Relaxed structures from a DFT study of As on O's site in Zn2SnO4 (P4122)

They can include metastable forms and reference structures, such as a clean host or a free molecule. Learned potentials proposed many of the starting structures, and made any amorphous part.

A periodic cell (AsO63Sn16Zn32, charge -1), relaxed in r2SCAN with forces of up to 0.42 eV/Å left:
112
Lattice="6.133 6.133 -8.6148 6.133 -6.133 -8.6148 -6.133 6.133 -8.6148" pbc="T T T"
Zn 4.765 6.121 -23.737
O 6.101 4.582 -23.608
O 4.472 6.045 -21.729
O 4.551 3.202 -21.603
O 7.744 3.183 -21.457
Zn 6.117 4.867 -21.474
Zn 4.152 7.71 -20.756
O 6.179 4.46 -19.453
O 2.923 4.556 -19.493
Sn 7.565 3.023 -19.409
O 6.194 1.532 -19.325
O 2.923 1.58 -19.3
O 9.081 1.569 -19.299
O 2.765 7.693 -19.328
Zn 4.584 4.578 -18.315
O 1.562 0.058 -17.282
O 7.71 0.067 -17.268
O 1.581 2.937 -17.312
O 7.713 2.913 -17.329
O 1.574 6.204 -17.285
Sn 3.102 7.568 -17.263
O 1.566 9.065 -17.31
O 4.558 0.056 -17.184
O 10.7 0.068 -17.179
Zn 0.009 1.382 -17.228
Sn 3.064 1.43 -17.226
Zn 6.126 1.36 -17.24
Sn 9.198 1.441 -17.227
O 4.554 2.914 -17.153
Zn 0.043 7.527 -17.204
O 4.462 6.076 -17.051
Zn 1.576 4.6 -16.155
Zn 7.701 4.517 -16.127
O 3.198 1.58 -15.161
O 9.326 1.615 -15.167
O 3.215 7.712 -15.162
Zn 4.743 -0.005 -15.089
O -0.069 1.587 -15.141
O 6.062 1.563 -15.141
Sn -1.43 3.101 -15.113
Sn 4.689 3.068 -15.087
Zn -1.352 6.146 -15.058
O -0.028 7.7 -15.102
O 3.217 -1.571 -15.003
O 6.077 -1.568 -15.024
O 3.198 4.539 -14.979
O -0.043 4.58 -15.022
O 6.072 4.561 -15.019
Zn 4.695 6.126 -15.036
Sn -1.385 9.207 -15.043
Zn 1.54 1.582 -13.97
Zn 7.666 1.562 -14.018
Zn 1.593 7.688 -13.999
O -1.632 3.256 -13.073
O 4.57 -2.938 -13.018
Sn 3.074 -1.457 -12.952
Sn 9.163 -1.478 -12.957
O 4.574 -0.073 -12.988
O 4.577 3.209 -13.015
O -1.567 6.081 -12.97
O 4.567 6.075 -12.966
Zn 6.125 -1.378 -12.931
O 1.614 -0.089 -12.948
O 7.69 -0.062 -12.894
O 1.607 3.249 -12.87
Sn 3.071 4.692 -12.916
Zn 0.013 4.758 -12.904
Zn 6.129 4.755 -12.934
O 1.591 6.086 -12.869
O 7.684 -2.946 -12.84
O 7.703 3.21 -12.843
Zn 4.586 1.551 -11.873
Zn -1.547 7.693 -11.837
O 2.949 -1.598 -10.861
O -3.227 4.56 -10.87
Sn 7.572 -3.056 -10.761
O 6.19 -1.564 -10.829
Zn 7.466 0.016 -10.772
Sn 7.511 3.094 -10.757
O 2.949 4.561 -10.845
O 6.17 4.606 -10.827
O 0.078 4.663 -10.828
Zn 1.408 6.139 -10.768
O 6.197 -4.556 -10.709
Zn 1.593 -0.077 -10.708
As -0.244 1.331 -10.722
O 6.156 1.584 -10.713
Sn 1.459 3.095 -10.734
O 3.048 1.585 -10.645
Zn 4.587 -1.528 -9.679
Zn -1.541 4.566 -9.727
Zn 4.567 4.564 -9.672
O 4.556 -3.195 -8.555
O 1.726 0.006 -8.561
Sn 3.145 1.462 -8.594
O 1.715 2.963 -8.633
O 4.632 0.065 -8.539
O 4.638 2.946 -8.496
O -1.695 3.016 -8.496
Zn 0.113 1.229 -8.435
Zn -4.562 4.567 -7.53
Zn 1.569 4.579 -7.532
O -0.057 1.559 -6.491
O 3.26 1.579 -6.513
Sn -1.438 3.072 -6.481
O 3.209 -1.553 -6.392
O 3.208 4.516 -6.397
Zn 1.595 1.563 -5.402
Sn 3.047 -1.403 -4.325
O 1.549 -0.041 -4.263
Zn -1.543 1.562 -3.232
Zn 1.387 0.015 -2.155

A periodic cell (AsO63Sn16Zn32, charge +1), relaxed in r2SCAN with forces of up to 0.28 eV/Å left:
112
Lattice="6.133 6.133 -8.6148 6.133 -6.133 -8.6148 -6.133 6.133 -8.6148" pbc="T T T"
Zn 4.767 6.114 -23.749
O 6.107 4.57 -23.613
O 4.485 6.032 -21.75
O 4.55 3.189 -21.621
O 7.766 3.14 -21.487
Zn 6.122 4.789 -21.512
Zn 4.052 7.709 -20.833
O 6.208 4.386 -19.498
O 2.931 4.574 -19.509
Sn 7.587 2.955 -19.431
O 2.75 7.739 -19.36
O 6.184 1.492 -19.322
O 9.075 1.52 -19.289
O 2.928 1.601 -19.294
Zn 4.592 4.464 -18.436
O 4.834 6.485 -17.751
O 1.555 0.083 -17.282
O 7.691 0.058 -17.254
O 7.701 2.914 -17.336
O 1.576 2.964 -17.311
O 1.706 6.209 -17.287
Sn 3.131 7.661 -17.318
O 1.598 9.086 -17.316
O 4.54 0.092 -17.158
O 10.688 0.072 -17.172
Zn 6.122 1.378 -17.236
Sn 9.181 1.439 -17.214
Sn 3.046 1.464 -17.222
O 4.531 2.974 -17.152
Zn 0.08 7.486 -17.202
Zn 7.694 4.512 -16.129
Zn 1.565 4.6 -16.144
O 3.19 1.618 -15.158
O 9.315 1.616 -15.156
O 3.29 7.644 -15.235
Zn 4.74 0.033 -15.073
O -0.072 1.584 -15.139
O 6.046 1.611 -15.148
Sn -1.436 3.097 -15.115
Sn 4.676 3.109 -15.087
O 6.015 4.652 -15.069
O -0.007 7.682 -15.132
Sn -1.377 9.193 -15.056
O 6.07 -1.54 -15.012
O -0.042 4.573 -15.009
O 3.211 4.616 -14.969
Zn -1.354 6.134 -15.046
Zn 4.704 6.192 -14.854
Zn 1.541 1.556 -14
Zn 7.646 1.566 -14.027
Zn 1.608 7.63 -14.016
O -1.64 3.249 -13.067
O 4.553 -2.938 -13.01
Sn 3.06 -1.461 -12.952
Sn 9.163 -1.478 -12.984
O 4.548 -0.066 -12.987
O 4.548 3.203 -13.01
O -1.582 6.07 -12.966
Zn 6.119 -1.363 -12.916
O 1.583 -0.078 -12.886
O 7.697 -0.052 -12.896
O 7.664 3.223 -12.853
Sn 3.032 4.636 -12.863
Zn -0.018 4.749 -12.893
Zn 6.114 4.756 -12.911
O 1.571 6.04 -12.86
O 4.524 6.036 -12.867
O 7.687 -2.929 -12.833
O 1.537 3.164 -12.781
Zn 4.55 1.546 -11.853
Zn -1.554 7.685 -11.84
O 2.96 -1.64 -10.864
O -3.246 4.564 -10.862
Sn 7.573 -3.044 -10.758
O 6.203 -1.542 -10.828
Zn 7.482 0.026 -10.783
Sn 7.473 3.108 -10.766
O 2.878 4.497 -10.794
O 0.029 4.602 -10.804
O 6.144 4.617 -10.81
O 6.2 -4.541 -10.704
As -0.354 1.094 -10.738
O 6.134 1.578 -10.691
Sn 1.358 3.049 -10.665
Zn 1.382 6.091 -10.735
Zn 1.632 -0.159 -10.647
O 2.95 1.558 -10.644
Zn 4.603 -1.565 -9.686
Zn -1.597 4.634 -9.706
Zn 4.537 4.581 -9.664
Zn 6.125 -4.736 -8.619
O 1.695 0.043 -8.553
Sn 3.184 1.448 -8.597
O 1.631 2.9 -8.586
O 4.547 -3.205 -8.549
O 4.649 0.044 -8.55
O 4.623 2.939 -8.509
O -1.532 2.988 -8.513
Zn 0.274 1.391 -8.234
Zn -4.577 4.597 -7.547
Zn 1.564 4.595 -7.51
O 3.266 1.563 -6.521
Sn -1.436 3.106 -6.457
O 3.197 -1.555 -6.388
O -0.073 1.571 -6.353
O 3.21 4.498 -6.417
O -2.932 4.552 -6.397
Zn 1.652 1.568 -5.332
Sn 3.03 -1.411 -4.321
O 1.535 -0.051 -4.248
Zn -1.547 1.568 -3.201
Zn 1.377 0.025 -2.145

A periodic cell (AsO63Sn16Zn32, charge +1, atomic moments summing to 1.4 μB), relaxed in r2SCAN with forces of up to 0.19 eV/Å left:
112
Lattice="6.133 6.133 -8.6148 6.133 -6.133 -8.6148 -6.133 6.133 -8.6148" pbc="T T T"
Zn 4.763 6.114 -23.746
O 6.098 4.573 -23.617
O 4.496 6.018 -21.725
O 4.571 3.196 -21.61
O 7.721 3.205 -21.456
Zn 6.133 4.788 -21.52
Zn 3.919 7.66 -20.893
O 2.943 4.559 -19.492
Sn 7.577 3.038 -19.401
O 6.242 4.582 -19.431
O 2.929 1.583 -19.3
O 6.187 1.564 -19.327
O 9.065 1.565 -19.301
O 2.782 7.699 -19.309
Zn 4.583 4.569 -18.322
O 1.566 0.068 -17.285
O 7.701 0.059 -17.282
O 1.581 2.939 -17.311
O 7.709 2.93 -17.33
O 1.597 6.192 -17.274
O 1.589 9.073 -17.3
O 4.558 0.058 -17.183
O 10.697 0.075 -17.173
Zn 0.008 1.388 -17.23
Sn 3.066 1.442 -17.23
Zn 6.125 1.37 -17.238
Sn 9.192 1.442 -17.231
O 4.553 2.937 -17.154
O 4.599 6.204 -17.165
Zn 0.036 7.505 -17.206
Sn 3.081 7.581 -17.241
Zn 7.694 4.541 -16.137
Zn 1.562 4.579 -16.145
O 3.201 1.587 -15.162
O 6.053 1.574 -15.153
O 9.322 1.602 -15.163
O 3.221 7.712 -15.165
Zn 4.747 0.006 -15.089
O -0.068 1.577 -15.129
Sn -1.435 3.09 -15.112
Sn 4.689 3.081 -15.088
O -0.031 7.691 -15.117
Sn -1.392 9.196 -15.055
O 3.21 -1.574 -15.004
O 6.074 -1.561 -15.022
O -0.047 4.567 -15.004
O 3.208 4.575 -14.991
O 6.068 4.581 -15.026
Zn -1.354 6.134 -15.044
Zn 4.709 6.133 -15.037
Zn 1.552 1.572 -14
Zn 7.643 1.563 -14.039
Zn 1.58 7.682 -13.99
O -1.633 3.21 -13.054
O 4.559 -2.927 -13.01
Sn 9.169 -1.501 -12.96
O 4.566 -0.064 -12.989
O 4.568 3.214 -13.015
O -1.558 6.057 -12.956
O 4.563 6.08 -12.96
Sn 3.076 -1.453 -12.946
Zn 6.132 -1.365 -12.924
O 7.724 -0.049 -12.887
Zn 0.014 4.744 -12.907
Sn 3.077 4.701 -12.918
Zn 6.128 4.767 -12.929
O 1.579 6.073 -12.856
O 7.687 -2.941 -12.834
O 1.594 -0.055 -12.842
O 1.606 3.217 -12.833
O 7.715 3.189 -12.831
Zn 4.597 1.56 -11.874
Zn -1.559 7.681 -11.841
O 2.982 -1.615 -10.858
O -3.215 4.546 -10.858
Sn 7.578 -3.054 -10.758
O 6.205 -1.554 -10.833
Zn 7.476 0.011 -10.767
As -0.322 1.351 -10.849
O 0.082 4.578 -10.814
O 2.962 4.559 -10.835
O 6.179 4.607 -10.826
Zn 1.382 6.142 -10.767
O 6.198 -4.549 -10.707
Zn 1.677 -0.11 -10.697
O 6.155 1.581 -10.695
Sn 1.518 3.1 -10.732
Sn 7.51 3.095 -10.747
O 2.997 1.554 -10.65
Zn 4.618 -1.554 -9.676
Zn -1.56 4.58 -9.708
Zn 4.593 4.589 -9.666
O 1.642 0.056 -8.634
Sn 3.147 1.451 -8.578
O 1.62 2.903 -8.646
O 4.557 -3.204 -8.547
O 4.609 0.049 -8.538
O -1.555 2.924 -8.527
O 4.603 2.943 -8.509
Zn 0.124 1.356 -8.376
Zn -4.571 4.589 -7.539
Zn 1.561 4.582 -7.533
O 3.242 1.565 -6.515
Sn -1.434 3.077 -6.454
O 3.201 -1.558 -6.389
O -0.06 1.564 -6.437
O 3.201 4.501 -6.405
Zn 1.597 1.555 -5.359
Sn 3.051 -1.42 -4.318
O 1.559 -0.058 -4.248
Zn -1.545 1.566 -3.221
Zn 1.388 0.024 -2.152

A periodic cell (AsO63Sn16Zn32, charge +3), relaxed in r2SCAN with forces of up to 0.17 eV/Å left:
112
Lattice="6.133 6.133 -8.6148 6.133 -6.133 -8.6148 -6.133 6.133 -8.6148" pbc="T T T"
Zn 4.741 6.103 -23.798
O 4.502 6.008 -21.8
O 4.584 3.215 -21.607
Zn 6.147 4.779 -21.646
O 7.663 3.249 -21.435
Zn 3.953 7.63 -20.898
O 2.896 4.562 -19.529
Sn 7.592 3.074 -19.388
O 6.059 4.861 -19.422
O 2.924 1.599 -19.294
O 9.035 1.589 -19.303
O 6.16 1.661 -19.327
As 5.577 6.675 -19.271
O 2.818 7.743 -19.312
Zn 4.371 4.335 -18.322
O 4.769 6.3 -17.629
O 1.53 0.062 -17.299
O 7.661 0.083 -17.306
O 1.591 2.951 -17.316
O 7.678 2.986 -17.341
O 1.685 6.173 -17.282
Sn 3.091 7.617 -17.257
O 1.609 9.067 -17.298
O 4.545 0.05 -17.176
O 10.663 0.083 -17.194
Sn 3.029 1.407 -17.221
Zn 6.103 1.382 -17.234
Sn 9.167 1.455 -17.236
Zn 0.077 7.477 -17.197
O 4.537 2.894 -17.124
Zn 1.556 4.568 -16.129
O 3.187 1.589 -15.153
O 9.3 1.613 -15.174
O 3.281 7.645 -15.194
Zn 4.749 0.019 -15.087
O -0.074 1.566 -15.141
O 6.045 1.59 -15.148
Sn -1.435 3.079 -15.099
Sn 4.679 3.085 -15.063
O 6.025 4.626 -15.059
O -0.006 7.684 -15.115
Sn -1.372 9.191 -15.054
O 6.07 -1.555 -15.02
O -0.038 4.55 -14.983
O 3.218 4.599 -14.973
Zn -1.336 6.123 -15.022
O -0.027 10.705 -15.048
Zn 4.739 6.173 -14.876
Zn 1.534 1.562 -14.017
Zn 7.638 1.57 -14.038
Zn 1.582 7.657 -13.976
O 4.515 -2.936 -13.008
Sn 9.157 -1.498 -13.007
Sn 3.066 -1.436 -12.964
O 4.553 -0.058 -12.988
O -1.618 3.181 -13.024
O 4.555 3.222 -13.002
Zn 6.128 -1.357 -12.92
O 7.728 -0.041 -12.888
Zn -0.004 4.706 -12.891
Sn 3.051 4.689 -12.882
Zn 6.128 4.748 -12.907
O -1.549 6.04 -12.936
O 4.545 6.061 -12.886
O 7.676 -2.938 -12.844
O 1.571 -0.034 -12.782
O 1.571 3.155 -12.774
O 7.704 3.192 -12.833
O 1.551 6.059 -12.827
Zn 4.66 1.571 -11.892
Zn -1.587 7.677 -11.858
O 2.965 -1.605 -10.855
Sn 7.544 -3.07 -10.769
O 6.192 -1.553 -10.842
Zn 7.49 0.005 -10.776
O -3.224 4.548 -10.842
O 0.053 4.469 -10.789
O 2.915 4.557 -10.813
O 6.159 4.591 -10.817
Zn 1.341 6.14 -10.759
O 6.18 -4.558 -10.703
Zn 1.897 0.029 -10.71
O 6.183 1.561 -10.68
Sn 1.505 3.063 -10.706
Sn 7.504 3.103 -10.75
O 3.054 1.638 -10.635
Zn -1.592 4.574 -9.69
Zn 4.568 4.593 -9.671
Zn 4.646 -1.569 -9.649
O 1.627 2.907 -8.652
Zn 6.114 -4.743 -8.622
O 1.682 0.079 -8.629
O 4.541 -3.204 -8.54
O 4.646 0.042 -8.53
Sn 3.198 1.45 -8.549
O -1.477 2.865 -8.536
O 4.626 2.939 -8.505
Zn 0.252 1.453 -8.279
Zn -4.573 4.591 -7.578
Zn 1.57 -1.56 -7.496
Zn 1.553 4.622 -7.538
O 3.264 1.563 -6.496
O 3.212 -1.563 -6.366
O -0.06 1.558 -6.382
Sn -1.427 3.088 -6.446
O -2.941 4.535 -6.4
O 3.193 4.477 -6.439
Zn 1.632 1.542 -5.318
Sn 3.054 -1.43 -4.298
O 1.553 -0.073 -4.239
Zn -1.564 1.572 -3.196
Zn 1.363 0.012 -2.155

A periodic cell (AsO63Sn16Zn32, atomic moments summing to 0.7 μB), relaxed in r2SCAN with forces of up to 0.46 eV/Å left:
112
Lattice="6.133 6.133 -8.6148 6.133 -6.133 -8.6148 -6.133 6.133 -8.6148" pbc="T T T"
Zn 4.769 6.128 -23.734
O 6.1 4.583 -23.607
O 4.485 6.037 -21.721
O 4.553 3.207 -21.605
O 7.73 3.203 -21.455
Zn 6.111 4.808 -21.488
Zn 4.074 7.707 -20.807
O 2.931 4.566 -19.49
Sn 7.568 3.028 -19.4
O 6.21 4.511 -19.432
O 2.924 1.59 -19.295
O 6.185 1.554 -19.321
O 9.074 1.57 -19.297
O 2.774 7.699 -19.315
Zn 4.58 4.583 -18.31
O 1.558 0.074 -17.282
O 7.705 0.066 -17.271
O 1.579 2.947 -17.309
O 7.71 2.916 -17.325
O 1.573 6.203 -17.278
O 1.58 9.077 -17.306
O 4.551 0.062 -17.174
O 10.704 0.081 -17.17
Zn 0.006 1.403 -17.227
Sn 3.06 1.443 -17.223
Zn 6.124 1.365 -17.233
Sn 9.195 1.441 -17.221
Zn 0.032 7.527 -17.203
Sn 3.077 7.573 -17.243
O 4.548 2.93 -17.145
O 4.52 6.145 -17.088
Zn 7.698 4.513 -16.119
Zn 1.566 4.595 -16.148
O 3.19 1.591 -15.154
O 9.324 1.614 -15.159
O 3.214 7.73 -15.163
Zn 4.738 0.012 -15.08
O -0.069 1.594 -15.129
O 6.055 1.574 -15.14
Sn -1.436 3.105 -15.112
Sn 4.685 3.078 -15.079
Zn -1.36 6.152 -15.056
O -0.034 7.709 -15.11
O 3.207 -1.566 -15.003
O 6.068 -1.555 -15.025
O -0.051 4.586 -15.018
O 3.203 4.565 -14.985
O 6.068 4.571 -15.017
Zn 4.701 6.134 -15.032
Sn -1.394 9.213 -15.049
Zn 1.54 1.588 -13.973
Zn 7.655 1.566 -14.02
Zn 1.584 7.696 -13.997
O -1.639 3.259 -13.071
O 4.556 -2.922 -13.018
Sn 9.16 -1.474 -12.956
O 4.558 -0.058 -12.981
O 4.564 3.218 -13.008
O -1.571 6.085 -12.968
O 4.565 6.085 -12.963
Sn 3.064 -1.44 -12.945
Zn 6.12 -1.368 -12.925
O 1.58 -0.056 -12.855
O 7.694 -0.053 -12.887
O 1.606 3.254 -12.859
Sn 3.071 4.71 -12.918
Zn 0.005 4.768 -12.91
Zn 6.127 4.765 -12.927
O 1.582 6.094 -12.865
O 7.683 -2.935 -12.835
O 7.706 3.208 -12.836
Zn 4.572 1.565 -11.858
Zn -1.556 7.694 -11.835
O 2.963 -1.608 -10.854
O -3.223 4.559 -10.863
Sn 7.574 -3.046 -10.757
O 6.194 -1.553 -10.828
Zn 7.465 0.024 -10.77
As -0.268 1.349 -10.783
Sn 7.51 3.101 -10.754
O 2.954 4.572 -10.839
O 6.174 4.614 -10.824
O 0.074 4.657 -10.818
Zn 1.395 6.159 -10.77
O 6.196 -4.542 -10.708
Zn 1.619 -0.112 -10.65
O 6.149 1.594 -10.701
Sn 1.475 3.129 -10.739
O 2.992 1.567 -10.645
Zn 4.603 -1.531 -9.669
Zn -1.557 4.587 -9.716
Zn 4.579 4.593 -9.669
O 1.704 0.014 -8.565
Sn 3.133 1.469 -8.585
O 1.64 2.929 -8.64
O 4.551 -3.192 -8.549
O 4.616 0.075 -8.541
O -1.6 2.945 -8.537
O 4.609 2.957 -8.504
Zn 0.117 1.231 -8.406
Zn -4.572 4.588 -7.539
Zn 1.562 4.58 -7.533
O -0.06 1.566 -6.467
O 3.246 1.588 -6.515
Sn -1.435 3.082 -6.477
O 3.204 -1.545 -6.39
O 3.201 4.519 -6.399
Zn 1.593 1.569 -5.38
Sn 3.043 -1.397 -4.322
O 1.548 -0.039 -4.253
Zn -1.544 1.576 -3.231
Zn 1.387 0.028 -2.152

A periodic cell (AsO63Sn16Zn32, charge +2, atomic moments summing to 0.7 μB), relaxed in r2SCAN with forces of up to 0.30 eV/Å left:
112
Lattice="6.133 6.133 -8.6148 6.133 -6.133 -8.6148 -6.133 6.133 -8.6148" pbc="T T T"
Zn 4.763 6.1 -23.766
O 6.104 4.56 -23.62
O 4.492 6.001 -21.762
O 4.568 3.186 -21.617
O 7.74 3.169 -21.472
Zn 6.133 4.769 -21.541
Zn 3.907 7.653 -20.943
O 6.25 4.544 -19.463
O 2.943 4.563 -19.515
Sn 7.585 3.005 -19.415
O 6.179 1.548 -19.323
O 9.059 1.542 -19.292
O 2.929 1.592 -19.296
O 2.771 7.736 -19.345
Zn 4.584 4.43 -18.437
O 4.851 6.472 -17.786
O 1.553 0.076 -17.283
O 7.681 0.06 -17.273
O 7.697 2.928 -17.335
O 1.575 2.957 -17.312
O 1.711 6.191 -17.285
Sn 3.109 7.652 -17.292
O 1.596 9.08 -17.305
O 4.543 0.085 -17.163
O 10.682 0.071 -17.174
Zn 6.117 1.383 -17.234
Sn 9.178 1.437 -17.22
Sn 3.043 1.456 -17.223
Zn 0.079 7.472 -17.197
O 4.53 2.967 -17.15
Zn 7.693 4.525 -16.127
Zn 1.563 4.583 -16.136
O 3.186 1.612 -15.156
O 6.037 1.612 -15.154
O 9.307 1.607 -15.156
O 3.289 7.645 -15.221
Zn 4.74 0.033 -15.075
O -0.074 1.57 -15.134
Sn -1.437 3.086 -15.113
Sn 4.669 3.111 -15.085
O 6.012 4.655 -15.07
O -0.003 7.673 -15.125
Sn -1.377 9.178 -15.059
O 3.194 -1.583 -15.004
O 6.072 -1.541 -15.015
O -0.042 4.558 -14.995
O 3.205 4.613 -14.96
Zn -1.345 6.126 -15.033
Zn 4.706 6.191 -14.837
Zn 1.537 1.552 -14.001
Zn 7.627 1.568 -14.038
Zn 1.597 7.634 -13.99
O -1.638 3.207 -13.052
O 4.543 -2.931 -13.008
Sn 9.16 -1.506 -12.99
O 4.549 -0.065 -12.987
O 4.551 3.201 -13.006
O -1.566 6.046 -12.951
Sn 3.058 -1.451 -12.945
Zn 6.126 -1.358 -12.916
O 7.722 -0.046 -12.895
Sn 3.04 4.643 -12.862
Zn -0.011 4.717 -12.886
Zn 6.111 4.747 -12.904
O 4.527 6.043 -12.857
O 7.682 -2.94 -12.836
O 1.571 -0.056 -12.815
O 1.543 3.148 -12.76
O 7.677 3.207 -12.842
O 1.563 6.035 -12.84
Zn 4.575 1.545 -11.855
Zn -1.562 7.671 -11.847
O 2.978 -1.634 -10.858
O -3.239 4.55 -10.854
Sn 7.576 -3.052 -10.76
O 6.211 -1.545 -10.835
Zn 7.493 0.014 -10.78
Sn 7.476 3.102 -10.755
O 0.044 4.532 -10.788
O 2.909 4.514 -10.794
O 6.149 4.608 -10.807
O 6.198 -4.542 -10.702
Zn 1.686 -0.13 -10.669
As -0.487 1.104 -10.729
O 6.147 1.565 -10.683
Sn 1.451 3.061 -10.666
Zn 1.361 6.106 -10.744
O 2.953 1.544 -10.639
Zn 4.622 -1.578 -9.682
Zn -1.599 4.624 -9.696
Zn 4.553 4.579 -9.653
Zn 6.124 -4.742 -8.619
O 1.666 0.05 -8.611
Sn 3.191 1.431 -8.58
O 1.628 2.887 -8.605
O 4.546 -3.212 -8.546
O 4.648 0.028 -8.542
O 4.622 2.923 -8.51
O -1.521 2.953 -8.517
Zn 0.27 1.404 -8.218
Zn -4.58 4.6 -7.549
Zn 1.563 4.598 -7.521
O 3.257 1.546 -6.514
O 3.198 -1.562 -6.385
Sn -1.433 3.106 -6.447
O 3.203 4.474 -6.423
O -0.077 1.567 -6.347
Zn 1.642 1.55 -5.319
Sn 3.04 -1.425 -4.314
O 1.539 -0.07 -4.243
Zn -1.551 1.577 -3.193
Zn 1.372 0.021 -2.145

A periodic cell (AsO63Sn16Zn32, charge +5), relaxed in r2SCAN with forces of up to 0.18 eV/Å left:
112
Lattice="6.133 6.133 -8.6148 6.133 -6.133 -8.6148 -6.133 6.133 -8.6148" pbc="T T T"
Zn 4.718 6.046 -23.804
O 6.062 4.594 -23.567
O 4.579 3.237 -21.582
Zn 6.212 4.572 -21.527
O 4.571 6.252 -21.513
O 7.756 3.208 -21.428
Zn 3.071 7.613 -21.022
O 2.929 4.594 -19.477
Sn 7.589 3.065 -19.358
O 6.25 4.629 -19.45
O 2.911 1.587 -19.327
O 6.21 1.57 -19.342
O 9.083 1.589 -19.301
O 2.776 7.702 -19.166
Zn 4.598 4.621 -18.317
Zn 6.106 1.343 -17.294
Sn 3.072 1.436 -17.267
Sn 9.207 1.421 -17.26
O 1.531 2.9 -17.293
O 7.767 2.938 -17.295
O 4.551 0.042 -17.228
O 1.529 0.097 -17.245
O 10.752 0.089 -17.16
O 4.542 2.955 -17.2
O 1.57 6.189 -17.178
O 4.629 6.241 -17.195
Sn 3.076 7.567 -17.151
O 1.564 9.077 -17.203
Zn 0.011 7.492 -17.138
Zn 1.568 4.545 -16.125
Zn 7.691 4.571 -16.139
O 6.024 1.57 -15.254
O 9.399 1.546 -15.169
O 3.29 1.584 -15.214
Zn 4.741 -0.013 -15.126
Sn -1.456 3.101 -15.129
Sn 4.718 3.122 -15.143
Zn 4.772 6.158 -15.053
O -0.058 7.686 -15.057
O 3.248 7.728 -15.111
Sn -1.413 9.182 -15.053
O 9.368 -1.556 -14.956
O 3.218 -1.548 -14.973
O 6.098 -1.527 -14.984
O 3.216 4.568 -14.998
O 6.11 4.583 -14.998
Zn -1.365 6.132 -15.018
O -0.052 4.507 -14.929
O -0.063 1.553 -14.453
Zn 7.578 1.566 -14.253
Zn 1.603 7.701 -13.988
Zn 2.003 1.552 -13.869
O 4.589 -2.891 -12.991
O 4.563 -0.012 -12.977
O -1.625 2.896 -12.975
O 4.58 3.211 -13.039
O 4.594 6.107 -12.989
Sn 9.172 -1.518 -12.91
Sn 3.114 -1.44 -12.907
Zn 6.13 -1.335 -12.905
O 7.843 0.044 -12.909
Sn 3.128 4.741 -12.941
Zn 0.074 4.843 -12.905
Zn 6.112 4.783 -12.913
O -1.556 5.997 -12.921
O 7.68 -2.905 -12.83
O 1.569 -0.042 -12.786
O 7.846 3.049 -12.778
O 1.665 3.192 -12.763
O 1.61 6.085 -12.841
As -0.41 1.496 -12.677
Zn 4.628 1.592 -11.856
Zn -1.56 7.67 -11.817
O 0.074 4.45 -10.853
O 6.206 -4.546 -10.787
Sn 7.567 -3.044 -10.755
O 2.986 -1.595 -10.828
O 6.204 -1.534 -10.834
O -3.22 4.528 -10.826
O 3.035 4.647 -10.838
O 6.187 4.61 -10.839
Zn 1.407 6.175 -10.783
Zn 1.596 -0.115 -10.671
O 2.863 1.564 -10.651
Sn 1.638 3.212 -10.693
Zn 7.443 -0.01 -10.604
O 6.137 1.585 -10.63
Sn 7.487 3.108 -10.626
Zn 4.62 -1.542 -9.675
Zn -1.559 4.532 -9.682
Zn 4.64 4.587 -9.646
Zn 6.126 -4.761 -8.803
O 1.554 0.082 -8.666
O 1.531 2.89 -8.685
O 1.59 6.167 -8.688
O 4.654 -3.259 -8.52
O 4.562 0.029 -8.491
Sn 3.09 1.419 -8.549
O -1.514 2.893 -8.523
O 4.528 2.942 -8.498
Zn 0.044 1.38 -8.417
Zn -4.561 4.612 -7.494
Zn 1.55 4.599 -7.501
O 3.213 1.579 -6.49
O -0.042 1.591 -6.437
Sn -1.411 3.098 -6.436
O 3.207 -1.618 -6.302
Zn 1.557 1.556 -5.324
Sn 3.025 -1.421 -4.253
O 1.549 -0.081 -4.241
Zn -1.555 1.589 -3.269
Zn 1.396 0.028 -2.161
